First-principles data

r2SCAN run on ScAgSn (space group F-43m), no spin finished: heat of formation = -0.48 eV per atom
r2SCAN+U run on LiFeF4 (space group P21212) finished: D_calc = 3.54 g/cm3
HSE06 run on monoclinic PtNi2P6 (space group P21/c, No. 14) finished: computed energy band gap = 0.00 eV
HSE06 run on orthorhombic FeCu2SiS4 (space group Pmn21, No. 31) finished: computed energy band gap = 2.51 eV
r2SCAN+U run on tetragonal Cr2TlKF6 (space group I422, No. 97) finished: D_calc = 5.10 g/cm3, signed distance to the hull of all other phases (positive above) = 38 meV per atom
r2SCAN run on double perovskite BiLuSr2O6 finished: D_calc = 7.50 g/cm3, signed distance to the hull of all other phases (positive above) = -70 meV per atom, cohesive energy = 5.40 eV per atom
HSE06 run on alpha-beryllium chloride (space group Ibam, No. 72) finished: computed minimum direct band gap = 8.06 eV
r2SCAN run on monoclinic Pt2LiO4 (space group C2/c, No. 15) finished: computed energy band gap = 0.50 eV
PBE run on K2LiCuTe2 (space group Ibam) finished: heat of formation = -0.80 eV per atom
HSE06 run on trigonal TiRb2I6 (space group P-3m1, No. 164) finished: computed energy band gap = 1.68 eV
r2SCAN run on monoclinic PdZnCu2O4 (space group C2/c, No. 15) finished: net spin moment = 0.00 μ_B/atom
PBE run on cubic AlBaNaF6 (space group F-43m, No. 216) finished: D_calc = 3.67 g/cm3, signed distance to the hull of all other phases (positive above) = 36 meV per atom, cohesive energy = 4.98 eV per atom